DFT results

According to r2SCAN, an In atom (neighbours O at 2.04, 2.14, 2.28, 2.41 and 2.58 Å; H at 1.78 Å; nearest metal In at 3.14 Å; 1.78 Å from the defect) at an O vacancy holding one H (charge -1; as H on metal; the missing O was bonded to 2 In and 1 Zn; nearest metals Zn at 1.4 Å, Ga at 1.5 Å, In at 2.4 Å, Zn at 2.9 Å and Zn at 3.5 Å) in amorphous InGaZnO4 (cooled at 3 K/ps) (remark: not checked against measurements; a learned potential made the glass; metals trap two of the electrons, and in HSE06 such forms are almost never as stable as charge +1; without the cell's charged background, about 0.2 eV higher per unit of positive charge; with the core hole its sign may differ) has an initial-state In 1s core-level binding energy shift relative to the In average in the defect-free film of 0.42 eV and an In 1s binding energy shift in the initial-state approximation, relative to the same atom without the defect of 0.44 eV.
At the r2SCAN level, an In atom (bonded to 6 O; 2.93 Å from the defect) at interstitial H (charge -1; as a hydroxyl; nearest metals In at 2.6 Å, In at 2.8 Å, In at 2.9 Å, Ga at 3.0 Å and In at 3.1 Å) in amorphous In-Ga-Zn oxide (In:Ga:Zn = 2:2:1) (remark: not checked against measurements; a learned potential made the glass; the structure isn't a minimum in HSE06; metals trap two of the electrons, and in HSE06 such forms are almost never as stable as charge +1; includes a lasting rearrangement of the glass; without the cell's charged background, about 0.2 eV higher per unit of positive charge; with the core hole its sign may differ) shows an initial-state In 1s core-level binding energy shift relative to the In average in the defect-free film of 0.20 eV and an In 1s binding energy shift in the initial-state approximation, relative to the same atom without the defect of 0.44 eV.
According to r2SCAN, an In atom (bonded to 5 O; 3.70 Å from the defect) at an O vacancy holding two H (charge 0; as two H on metals; the missing O was bonded to 1 In, 1 Ga and 2 Zn; nearest metals In at 1.9 Å, Ga at 2.0 Å, Zn at 2.1 Å, Zn at 2.2 Å and Zn at 3.6 Å) in amorphous phase of In-Ga-Zn-O with 2:1:1 cation stoichiometry (remark: not checked against measurements; a learned potential made the glass; with the core hole its sign may differ) has an initial-state In 1s core-level binding energy shift relative to the In average in the defect-free film of 0.43 eV and an In 1s binding energy shift in the initial-state approximation, relative to the same atom without the defect of 0.22 eV.
At the r2SCAN level, an In atom (neighbours O at 2.05, 2.12, 2.13, 2.15 and 2.17 Å; nearest metal Zn at 2.91 Å) in amorphous In-Zn oxide (In:Zn = 1:2) (defect-free, quenched sample 1) (remark: not checked against measurements; a learned potential made the glass) shows an initial-state In 1s core-level binding energy shift relative to the In average in the defect-free film of -0.12 eV.
According to r2SCAN, an In atom (bonded to 6 O; 2.71 Å from the defect) at interstitial H (charge -1; as a hydroxyl; nearest metals In at 2.6 Å, In at 2.7 Å, In at 2.8 Å, In at 2.8 Å and Zn at 3.1 Å) in amorphous phase of In-Ga-Zn-O with 4:2:3 cation stoichiometry (remark: not checked against measurements; a learned potential made the glass; it may ionize in a larger cell; metals trap two of the electrons, and in HSE06 such forms are almost never as stable as charge +1; includes a lasting rearrangement of the glass; without the cell's charged background, about 0.2 eV higher per unit of positive charge; with the core hole its sign may differ) has an initial-state In 1s core-level binding energy shift relative to the In average in the defect-free film of -0.31 eV and an In 1s binding energy shift in the initial-state approximation, relative to the same atom without the defect of -0.16 eV.
According to r2SCAN, an In atom (neighbours O at 2.02, 2.10, 2.14 and 2.22 Å; H at 1.82 Å; nearest metal In at 3.23 Å; 1.82 Å from the defect) at interstitial H (charge -1; as H on metal; nearest metals In at 1.8 Å, In at 1.9 Å, In at 3.2 Å, In at 3.3 Å and In at 3.4 Å) in amorphous form of In2O3 (remark: not checked against measurements; a learned potential made the glass; usually not the lowest form at this charge; includes a lasting rearrangement of the glass; without the cell's charged background, about 0.2 eV higher per unit of positive charge; with the core hole its sign may differ) has an initial-state In 1s core-level binding energy shift relative to the In average in the defect-free film of 0.06 eV and an In 1s binding energy shift in the initial-state approximation, relative to the same atom without the defect of -0.09 eV.
At the r2SCAN level, an In atom (bonded to 6 O; 3.54 Å from the defect) at interstitial H (charge +1; as a hydroxyl; nearest metals Zn at 2.4 Å, In at 2.5 Å, In at 2.6 Å, In at 2.7 Å and In at 2.7 Å) in amorphous phase of In-Ga-Zn-O with 4:1:1 cation stoichiometry (remark: not checked against measurements; a learned potential made the glass; without the cell's charged background, about 0.2 eV higher per unit of positive charge; with the core hole its sign may differ) shows an initial-state In 1s core-level binding energy shift relative to the In average in the defect-free film of -0.80 eV and an In 1s binding energy shift in the initial-state approximation, relative to the same atom without the defect of 0.00 eV.
At the r2SCAN level, an In atom (bonded to 6 O; 3.62 Å from the defect) at interstitial H (charge -1; as H on metal; nearest metals In at 1.8 Å, In at 2.0 Å, In at 2.9 Å, Zn at 3.0 Å and Zn at 3.0 Å) in amorphous phase of In-Ga-Zn-O with 1:1:2 cation stoichiometry (remark: not checked against measurements; a learned potential made the glass; usually not the lowest form at this charge; includes a lasting rearrangement of the glass; without the cell's charged background, about 0.2 eV higher per unit of positive charge; with the core hole its sign may differ) shows an initial-state In 1s core-level binding energy shift relative to the In average in the defect-free film of 0.01 eV and an In 1s binding energy shift in the initial-state approximation, relative to the same atom without the defect of 0.12 eV.
According to r2SCAN, an In atom (with a share of the trapped electrons; neighbours O at 2.09, 2.13, 2.24, 2.30 and 2.48 Å; nearest metal In at 2.82 Å; 5.06 Å from the defect) at interstitial H (charge -1; as a hydroxyl; nearest metals In at 2.4 Å, In at 2.6 Å, In at 2.6 Å, In at 2.9 Å and In at 3.0 Å) in amorphous ternary oxide containing indium and zinc in a mole ratio of 5 to 1 (remark: not checked against measurements; a learned potential made the glass; it may ionize in a larger cell; metals trap two of the electrons, and in HSE06 such forms are almost never as stable as charge +1; includes a lasting rearrangement of the glass; without the cell's charged background, about 0.2 eV higher per unit of positive charge; with the core hole its sign may differ) has an initial-state In 1s core-level binding energy shift relative to the In average in the defect-free film of -0.04 eV and an In 1s binding energy shift in the initial-state approximation, relative to the same atom without the defect of 0.36 eV.
According to r2SCAN, an In atom (bonded to 5 O; 3.13 Å from the defect) at an O vacancy (charge 0; the missing O was bonded to 2 In and 1 Zn; nearest metals In at 1.7 Å, Zn at 2.0 Å, In at 2.2 Å, In at 3.1 Å and Zn at 3.8 Å) in amorphous ternary oxide containing indium and zinc in a mole ratio of 1 to 1 (remark: not checked against measurements; a learned potential made the glass; with the core hole its sign may differ) has an initial-state In 1s core-level binding energy shift relative to the In average in the defect-free film of -0.10 eV and an In 1s binding energy shift in the initial-state approximation, relative to the same atom without the defect of 0.07 eV.
According to r2SCAN, an In atom (bonded to 6 O; 3.31 Å from the defect) at interstitial H (charge -1; as a hydroxyl; nearest metals In at 2.6 Å, In at 2.6 Å, In at 3.2 Å, Ga at 3.2 Å and In at 3.3 Å) in amorphous ternary oxide containing indium and gallium in a mole ratio of 3 to 1 (remark: not checked against measurements; a learned potential made the glass; it may ionize in a larger cell; metals trap two of the electrons, and in HSE06 such forms are almost never as stable as charge +1; without the cell's charged background, about 0.2 eV higher per unit of positive charge; with the core hole its sign may differ) has an initial-state In 1s core-level binding energy shift relative to the In average in the defect-free film of -0.50 eV and an In 1s binding energy shift in the initial-state approximation, relative to the same atom without the defect of 0.09 eV.
At the r2SCAN level, an In atom (bonded to 6 O; to 5 O without the defect; 2.60 Å from the defect) at interstitial H (charge -1; as a hydroxyl; nearest metals In at 2.5 Å, In at 2.6 Å, In at 2.8 Å, In at 2.8 Å and Zn at 3.4 Å) in amorphous phase of In-Ga-Zn-O with 10:1:1 cation stoichiometry (remark: not checked against measurements; a learned potential made the glass; it may ionize in a larger cell; metals trap two of the electrons, and in HSE06 such forms are almost never as stable as charge +1; without the cell's charged background, about 0.2 eV higher per unit of positive charge; with the core hole its sign may differ) shows an initial-state In 1s core-level binding energy shift relative to the In average in the defect-free film of -0.03 eV and an In 1s binding energy shift in the initial-state approximation, relative to the same atom without the defect of -0.06 eV.